DFT results

fluorinated wurtzite ZnO(0001), with 5.6 bridging F per nm², etch step *ZnF2 + *O + HF(g) + H2O(g) → *ZnF2-F + *O-H + H2O(g), where F is shared with Zn and Zn (HF splitting its H-F bond over ZnF2 and O, with H2O as the proton's relay), 1.08 nm² surface cell by r2SCAN+rVV10 (remark: the polar slab has an unscreened field) -> interatomic Zn-F distance in the activated complex (bond made by the reaction) 2.11 Å, O-H distance at the transition state (a bond that the reaction forms, shorter of two) 1.03 Å, O-H distance at the transition state (a bond that the reaction forms, longer of two) 1.31 Å, r(F-H) at the TS, bond broken 1.45 Å, r(O-H) at the TS, bond broken 1.17 Å, lower bound on the imaginary frequency of the first-order saddle point 633 1/cm